vanadium(V) oxyfluoride (Cm, monoclinic) by r2SCAN+rVV10 -> V 3d electron count per atom (filled states) 2.7, occupied V 3d band centre relative to the VBM -3.16 eV, O 2p electron count per atom (filled states) 4.5, occupied O 2p band centre relative to the VBM -1.70 eV, F 2p electron count per atom (filled states) 5.4, occupied F 2p band centre relative to the VBM -2.28 eV
HfZrAs (P$\bar{6}$2m, hexagonal) by r²SCAN -> As 4p electron count per atom (filled states) 3.7, mean energy of the filled arsenic 4p states measured from the Fermi level -4.71 eV
BaPdBi$_{3}$ (Pmn2$_{1}$, orthorhombic) by r2SCAN+rVV10 -> Bi 6p electron count per atom (filled states) 3.5, mean energy of the filled bismuth 6p states measured from the Fermi level -2.68 eV
UMoO₄ (Cmmm, #65) by r2SCAN+U -> U 6d electron count per atom (filled states) 1.5, occupied U 6d band centre relative to the VBM -5.01 eV, U 5f electron count per atom (filled states) 2.5, occupied U 5f band centre relative to the VBM -2.27 eV, Mo 4d electron count per atom (filled states) 4.0, occupied Mo 4d band centre relative to the VBM -3.09 eV